Simulation summary

* monoclinic Zn₃TeO₄F₄ [P2/c]: r²SCAN+rVV10 volume per atom 11.1 Å³ per atom
* monoclinic In₈Ga₆AlMoF₃₂ [P2/m]: r2SCAN formation energy from the elements -2.58 eV atom⁻¹
* rhombohedral Fe₇Ge₄ [R3̄m]: r2SCAN formation energy from the elements 0.04 eV atom⁻¹
* tetragonal Tl₂CdTiTe₄ (110) [I4̄2m]: r²SCAN+rVV10 surface energy γ 0.26 J m-2
* rhombohedral Ba₃La₁₃Bi₁₂ [R3]: r²SCAN+rVV10 volume per atom 35.5 Å³ per atom
* tetragonal Re₂AlGe (001) [P4mm]: r2SCAN surface energy γ 1.59 J m-2
* CuBe3 [P-4m2]: r2SCAN net magnetization 0.00 μB/atom
* tetragonal LiWP [P4/nmm]: r2SCAN formation energy from the elements -0.43 eV atom⁻¹
* orthorhombic NbMoTe₃I (010) [Pmmn]: r²SCAN+rVV10 surface energy γ 0.19 J m-2
* cubic ordered Mg₀.₇₅Cd₀.₂₅O [Pm3̄m]: r2SCAN calculated density 4.91 g/cm3, E_coh 4.60 eV atom⁻¹
* Ag2CdO(CO3) [Pmma], (210) surface: r²SCAN+rVV10 (remark: perhaps lowered by a distortion) surface energy γ 0.62 J m-2
* L12 Ni3Sn [Pm-3m]: r2SCAN calculated density 9.76 g/cm3, ΔE vs. competing phases 6 meV atom⁻¹, E_coh 4.43 eV atom⁻¹, total DOS at the Fermi energy 0.53 per eV per atom